When Ir2BaO6 in No. 162 is calculated with DFT (r2SCAN), the shear modulus is 33 GPa and the Young's modulus is 90 GPa. We ran r²SCAN+rVV10 on Bi3TeSe3 in P21/m and found that its calculated band gap is 0.00 eV. We ran r²SCAN+rVV10 on AgLaSb2 (101) in No. 129 and found that its surface energy is 1.02 J/m². We ran r²SCAN+rVV10 on Na2GeS3 (110) in No. 14 and found that its surface energy is 0.39 J/m². When Cr2BaO4 in No. 59 is calculated with DFT (r2SCAN), the elongation of the equilibrium shape is 1.03, the flatness of the equilibrium shape is 1.058, the share of the equilibrium shape on its main form of face is 33 %, the mean surface energy of the equilibrium shape is 1.15 J/m², the formation energy of a 5 nm particle is -2.505 eV per atom and the sphericity of the equilibrium shape is 0.92. When CoP2 in No. 14 (no spin) is calculated with DFT (r2SCAN), the volume is 12.9 Å³ per atom. When BiIn27P26 in No. 216 is calculated with r²SCAN+rVV10, the volume is 25.9 Å³ per atom. We ran DFT (r2SCAN) on Zr3Sc2N4 (101) in No. 12 and found that its surface energy is 1.59 J/m². When Al10Pd2La in No. 69 is calculated with MS2, the volume is 17.1 Å³ per atom. We ran DFT (r2SCAN) on the (110) surface of YPd2Ge in Pnma and found that its surface energy is 1.28 J/m². When AlRb3O3 in No. 12 is calculated with an optimally tuned hybrid (PBE-based, with a spin-orbit correction), the calculated excess of the least direct gap over the band gap, by the optimally tuned hybrid is 0.00 eV. We ran r²SCAN+rVV10 on In2ZnAg2S5 in No. 20 and found that its formation energy is -0.62 eV per atom.